Simulation summary

[r²SCAN+rVV10] a single W adatom on two layers of pseudomorphic Zn on Cu(100) (remark: this method missed its lab check on metal adatoms; a lower site may have been missed; the adatom is metastable, as it's lower once it enters or rearranges the surface; the adatom is partly embedded, or the surface buckles under it; functionals disagree on its spin; the added element's arrangement is assumed): E_ads (vs. isolated atom, negative = bound) = -3.851 eV
[r2SCAN] a Si dangling bond (backed by two Si and one O) near the interface of SiO2 on Si0.75Ge0.25(001) strained to Si, 0.7 Å into the Si0.75Ge0.25 from interface 2, total charge 0, reaction: Si• + H2O → Si-OH + H (remark: one path at one site in one model; the bonds that change differ from those named; the released atom ends up bonded, not free; only one step of a longer route, starting from an intermediate; only H's modes are counted; not checked against measurements): zero-point energy of the transition state minus that of the reactant state, with hydrogen = -0.167 eV, zero-point energy contribution to the forward reaction barrier for deuterium = -0.118 eV, zero-point correction to the reverse barrier with hydrogen = -0.100 eV, ΔZPE of the reverse barrier with deuterium = -0.070 eV, ZPE correction to the reaction energy (H) = -0.068 eV, zero-point energy correction to the reaction energy, with deuterium = -0.048 eV
[HSE06 on r²SCAN geometries] non-crystalline In–Ga–Zn oxide with [In]:[Ga]:[Zn] = 3:2:1, O atom (bonded to 2 In and 1 Ga; 3.54 Å from the defect) at an O vacancy holding one H (charge +1; as H on metal; the missing O was bonded to 1 In, 2 Ga and 1 Zn; nearest metals Ga at 1.9 Å, In at 2.4 Å, Zn at 2.5 Å, Ga at 2.6 Å and Ga at 3.5 Å) (remark: such values missed their lab check; a learned potential made the glass): oxygen-17 quadrupolar coupling C_Q = 2.32 MHz
[LAK on r²SCAN geometries] amorphous In-Zn-O with In:Zn = 2:1, O atom (bonded to 3 In and 1 Zn; 3.34 Å from the defect) at interstitial H (charge -1; as a hydroxyl; nearest metals In at 2.6 Å, In at 2.8 Å, In at 2.8 Å, In at 2.8 Å and In at 3.2 Å) (remark: such values missed their lab check; a learned potential made the glass; it may ionize in a larger cell; metals trap two of the electrons, and in HSE06 such forms are almost never as stable as charge +1; includes a lasting rearrangement of the glass): oxygen-17 quadrupolar coupling C_Q = -1.87 MHz
[r²SCAN ΔSCF on r²SCAN+rVV10 geometries] amorphous Al₂O₃ with 7.2 F atoms/nm², surface Al atom (bonded to 3 O and F, and to F of the adsorbate; 3.2 Å below the adsorbate-free surface's top heavy atom) beside reacted F2 (split into 2 × F (on Al)), adsorbate coverage of 0.90 per nm² (remark: its lab check passed, but had no case like this; one small patch, and a learned potential made the glass; the surface is metastable, as it has a lower form; its calibration, in a metal, may not carry over; other products may be lower): Al 2p3/2 BE (vs. E_vac of the adsorbate-free surface, one-point calibration to experiment) = 82.07 eV
[ωB97X-D3(BJ)] the reactant complex of the gas-phase ligand exchange SiH3F + BH3 → SiH4 + BH2F, singlet: entropy difference ΔS vs. free reactants (298 K, 1 bar) = -131.7 J/(mol K), r_Si–B (extra reactant–reactant bond) = 2.13 Å, order of the additional silicon-boron bond between the two reacting species from Mayer analysis = 0.40, r_H–B (extra reactant–reactant bond) = 1.24 Å, order of the additional hydrogen-boron bond between the two reacting species from Mayer analysis = 0.59, Hirshfeld partial charge summed over the first reactant's atoms = 0.13 e
[PBEsol on HSE06 geometries] beta-gallia, chlorine–magnesium defect pair (Cl_O–Mg_Ga), charge +1, spin 1/2, on the O site with 3 Ga at a mean 1.91 Å and the Ga site with 6 O at a mean 2.00 Å, about C1 symmetry, nucleus: Mg with 5 O at 1.95 to 2.17 Å and 1 Cl at 2.40 Å, part of the defect, 2.17 Å from the atom with the most spin (remark: the sign means little, as η is near 1): C_Q(²⁵Mg) = 6.97 MHz
[rev-vdW-DF2] bilayer of HfSSe (S-Hf-Se from the bottom) on GaSe sliding from AbbA BcA to AbbA CaB stacking, stacking listed bottom to top, anions in uppercase, layers strained to a common in-plane lattice constant (remark: not checked against measurements): lattice parameter = 3.728 Å, change in electrostatic potential difference across the slab (vacuum above minus vacuum below) = 42.1 mV, 2D switchable OOP polarization (half the absolute change in dipole moment per area) = 0.186 pC/m